Cd3Se2S [Cc], substitutional vanadium impurity at the Cd site, position 4a, x/a = 0, y/b = 0.08, z/c = 0 by r²SCAN+rVV10 with HSE06 band edges -> zero-phonon line (ZPL) for hole capture at q = 0 1.49 eV, relaxation energy E_rel (hole capture, initial charge 0) 0.29 eV, mean phonon energy E_ph for capture of a hole by the 0 charge state 27 meV, lower bound on the HR factor for hole capture at charge 0 10.7, classical barrier height E_b for nonradiative h⁺ capture at q = 0 1.25 eV, photoluminescence peak energy for radiative recombination of a valence-band hole with the defect in charge state 0 1.20 eV
Ba3In2P4 [C2/c], Cr on In's site by r²SCAN+rVV10 with HSE06 band edges -> zero-phonon line (ZPL) for hole capture at q = -1 0.96 eV, relaxation energy E_rel (hole capture, initial charge -1) 0.34 eV, mean phonon energy E_ph for capture of a hole by the -1 charge state 26 meV, lower bound on the HR factor for hole capture at charge -1 13.1, classical barrier height E_b for nonradiative h⁺ capture at q = -1 0.28 eV, photoluminescence peak energy for radiative recombination of a valence-band hole with the defect in charge state -1 0.62 eV
YAgTe2 [P-421m], Zr on Y's site by r²SCAN+rVV10 with HSE06 band edges -> (0/+1) donor level above the valence band 0.77 eV, (0/+1) donor level below the conduction band 0.68 eV, (-1/0) acceptor level above the valence band 1.38 eV, (-1/0) acceptor level below the conduction band 0.07 eV
α-quartz germania [P3121], interstitial Zr (Zr_i) diffusion, +4 charge state by HSE06 -> migration barrier along [0 0 1] 1.07 eV
In0.756Ga0.244As [F-43m], random alloy by HSE06 -> calculated bandgap energy 0.59 eV
CaLaSb4 (001) [Cmmm], a half-occupied layer of Ca termination above 2 Sb by r²SCAN+rVV10 -> E_vac − E_F 3.48 eV
LaMg3Zn2 (010) [C2/m], LaMg3Zn2 termination above LaMg3Zn2 by r2SCAN -> mean of the two principal surface stresses (tension positive) 0.3 N/m
GeSb4S7 [P21/m], Sb on Ge's site by DD-RSH-CAM (remark: further charges may be stable) -> (-1/+1) transition level above the valence band 1.53 eV, (-1/+1) transition level below the conduction band 0.08 eV
L12 LiAl3 (100), a half-occupied layer of LiAl termination above 2 Al by r2SCAN -> γ_surf 1.12 J/m²
Cu2ScO4 (110) [I41/a], O termination above 2 Cu by r2SCAN -> E_vac − E_F 5.77 eV
Sr2GaSiP [P21/m], P vacancy by DD-RSH-CAM (remark: further charges may be stable) -> (0/+1) donor level above the valence band 0.41 eV, (0/+1) donor level below the conduction band 0.01 eV
LiGaW2O8 [P2/c], N on O's site, site 4g at 0.39 0.12 0.91, in the growth that favours it most by r²SCAN with HSE06 band edges (remark: further charges may be stable) -> defect formation energy E^f for a mid-gap Fermi level 2.78 eV
YV0.5As0.5O4 [I41/amd], random alloy by r2SCAN -> ΔE_f -2.96 eV/atom
Ga27As26N [P1] by r2SCAN -> first-neighbor distance r(Ga–N) 2.05 angstrom, first-neighbor distance r(Ga–As) 2.43 angstrom
InSiTe [R-3m], As_Te, under the most favorable growth conditions for the defect by r²SCAN+rVV10 with HSE06 band edges -> formation energy E_f of the defect with charge 0 for a Fermi level at the top of the valence band 0.90 eV, formation energy E_f of the defect with charge -1 for a Fermi level at the top of the valence band 0.93 eV
YZrAs (103) [I4/mmm], a half-occupied layer of Zr termination above As by r2SCAN -> E_vac − E_F 3.65 eV